| compound | symmetry | system | method | remark | result |
|---|---|---|---|---|---|
| chalcopyrite LiAlTe2 | - | - | r2SCAN+rVV10 and r2SCAN | - | elastic constant (C11) 45.0 GPa; elastic constant (C12) 20.9 GPa; elastic constant (C13) 28.2 GPa; elastic constant (C33) 44.1 GPa; elastic constant (C44) 21.9 GPa; elastic constant (C66) 15.5 GPa |
| ScAlN2 | #26 | temp. 300 K | r²SCAN | - | median free path (heat carriers) 82 nm; median speed (heat carriers) 4.9 km/s; median lifetime (heat carriers) 17 ps |
| CsUO3Cl | P21/m | - | HSE06 | - | electronic permittivity 3.03; refractive index 1.74; birefringence 0.178; reflectance below the gap 0.073; electronic polarisability 13.4 Å³ per formula unit |
| Y2ZnMnO6 | #14 | - | r2SCAN+U | without LO-TO splitting | highest zone-center phonon frequency 661 cm⁻¹ |